{"formula": "InCrO2", "sg": "C2/m", "xc": "PBEsol+DMFT", "maximum long-time d-shell magnetic moment in the paramagnetic phase [μB]": 2.922, "largest instantaneous d-shell magnetic moment [μB]": 3.064}